Pt₄Ru₅ (001) surface (I4/mmm), film 7.6 angstroms in thickness / DFT-LDA (remark: doubtful) / density of states N(E) averaged over approximately EF ± 0.2 eV 1.185 states/eV per atom
In₂CuPd₈ (100) surface (C2/m), film 6.7 angstroms in thickness / r2SCAN+SOC / density of states N(E) averaged over approximately EF ± 0.2 eV 0.639 states/eV per atom
Rh₂V₃Ta₃ (10-10) surface (R32), film 10.0 angstroms in thickness / HSE06 hybrid DFT / density of states N(E) averaged over approximately EF ± 0.2 eV 0.679 states/eV per atom
InNbTi₂ (110) surface (P4/mmm), film 7.1 angstroms in thickness / MS1 / density of states N(E) averaged over approximately EF ± 0.2 eV 1.236 states/eV per atom
Co₅FeMn₆ (001) surface (Immm), film 17.8 angstroms in thickness / DFT (PBEsol) / density of states N(E) averaged over approximately EF ± 0.2 eV 1.012 states/eV per atom / spin polarisation near the Fermi level 55.22 % / maximum local spin moment 3.119 μB
RhMg₂Si (10-10) surface (P6₃/mmc), film 10.8 angstroms in thickness / r2SCAN+rVV10 (remark: doubtful) / density of states N(E) averaged over approximately EF ± 0.2 eV 0.375 states/eV per atom
TiNb3Ga2, (010) film, about 13 Å thick (on the ordered crystal's own axes), with Zn for the outermost Ga / DFT (PBEsol) / density of states N(E) averaged over approximately EF ± 0.2 eV 0.825 states/eV per atom
InRh₂Mg (110) surface (Fm-3m), film 8.9 angstroms in thickness / HSE06 hybrid DFT (remark: doubtful) / density of states N(E) averaged over approximately EF ± 0.2 eV 0.275 states/eV per atom
CuIr, (100) slab, parent-cubic {111} orientation, thickness of about 11 Å, with replacement of the outermost copper by silver / r2SCAN meta-GGA / density of states N(E) averaged over approximately EF ± 0.2 eV 1.163 states/eV per atom
WTiN (110) surface (I4₁md), film 4.5 angstroms in thickness / r2SCAN+SOC / density of states N(E) averaged over approximately EF ± 0.2 eV 0.833 states/eV per atom
BiPtLa (P6₃mc) / r2SCAN+SOC / density of states N(E) averaged over approximately EF ± 0.2 eV 0.218 states/eV per atom
AlGa₂Ca (001) surface (Pnma), film 16.7 angstroms in thickness / HSE06 hybrid DFT / density of states N(E) averaged over approximately EF ± 0.2 eV 0.217 states/eV per atom
BaSbAs (P2₁/m) / DFT (PBEsol) (remark: doubtful) / density of states N(E) averaged over approximately EF ± 0.2 eV 0.310 states/eV per atom
UNCl (100) surface (P4/nmm), film 15.3 angstroms in thickness / DFT (PBEsol) (remark: doubtful) / density of states N(E) averaged over approximately EF ± 0.2 eV 1.833 states/eV per atom / spin polarisation near the Fermi level 99.39 %
TaSSe (R3m), two-dimensional (2D) nanosheet, 4L / rev-vdW-DF2 / density of states N(E) averaged over approximately EF ± 0.2 eV 0.794 states/eV per atom
Fe5Sn (C2/m), (110) surface, 14.2 Å film / HSE12s / density of states N(E) averaged over approximately EF ± 0.2 eV 0.302 states/eV per atom / spin polarisation near the Fermi level -24.97 % / maximum local spin moment 3.304 μB